[r2SCAN+U] tetragonal Ba3 La1 O12 Ti4 [P4/mmm]: states at the Fermi level per eV per atom of its element (Ba 5d) = 0.019, states at the Fermi level per eV per atom of its element (La 5d) = 0.032, states at the Fermi level per eV per atom of its element (La 4f) = 0.039, states at the Fermi level per eV per atom of its element (Ti 3d) = 0.66, states at the Fermi level per eV per atom of its element (O 2p) = 0.017